a single Ni adatom on one layer of pseudomorphic Ni on Cu(100) was studied in transition-state theory on RPBE with PBEsol's prefactor (remark: not checked against measurements; the added element's arrangement is assumed; the prefactor is assumed, and may be tenfold off), where its exchange rate per path with a surface atom at 25 °C equals 1.5e+06 s⁻¹, its exchange rate per path with a surface atom at 100 °C equals 3e+07 s⁻¹, its exchange rate per path with a surface atom at 250 °C equals 9.1e+08 s⁻¹ and its exchange rate per path with a surface atom at 400 °C equals 6e+09 s⁻¹.